Computed values

Compound	Theory	SFE slope dγ_SF/dc [mJ/m² per at.%]	Pure-metal stacking-fault energy [mJ/m²]	Volume change per solute atom [Å3]
Li in the Cu matrix	r²SCAN	-1.02	51.1	0.374